DFT results

| formula | space group | system | theory | result |
|---|---|---|---|---|
| Ni2SiP | Pbca | - | DFT (r2SCAN) | bulk modulus K 174 GPa |
| AgNa2Sb | Cmcm, orthorhombic | V_{Na}^{0} defect | r2SCAN+rVV10 | neutral vacancy formation energy E_f for the lowest-electronegativity element 1.82 eV; change in net magnetic moment per vacancy 0.00 μB |